First-principles data

r2SCAN+rVV10 predicts that a-Te-Se-Si-In (19 at.% Se, 18 at.% Si and 14 at.% In, balance Te) (remark: a learned potential made the glass) has a volumetric mass density of 4.810 g/cm³, a Young modulus of 19.7 GPa, an average atomic coordination of 2.84, an average distance between bonded atoms of 2.623 Å and an energy of formation ΔE_f of -0.198 eV/atom.

r2SCAN+rVV10 gives amorphous silicon phosphorus titanium oxide (P/(Si+P+Ti) = 0.3, Ti/(Si+P+Ti) = 0.15) (remark: a learned potential made the glass) a volumetric mass density of 2.468 g/cm³, a Young modulus of 60.6 GPa, a ⟨CN_cation⟩ of 4.16, an average distance between bonded atoms of 1.642 Å and an energy of formation ΔE_f of -2.78 eV/atom.

r2SCAN+rVV10 gives a-Ge-Se-Si (42 at.% Se and 8 at.% Si, balance Ge) (remark: a learned potential made the glass) a volumetric mass density of 4.636 g/cm³, a Young modulus of 38.6 GPa, an average atomic coordination of 3.17, an average distance between bonded atoms of 2.453 Å and an energy of formation ΔE_f of -0.0931 eV/atom.

r2SCAN+rVV10 gives amorphous silicon aluminum yttrium oxide (Al/(Si+Al+Y) = 0.29, Y/(Si+Al+Y) = 0.13) (remark: a learned potential made the glass) a volumetric mass density of 2.802 g/cm³, a Young modulus of 80.2 GPa, a ⟨CN_cation⟩ of 4.41, an average distance between bonded atoms of 1.800 Å and an energy of formation ΔE_f of -3.13 eV/atom.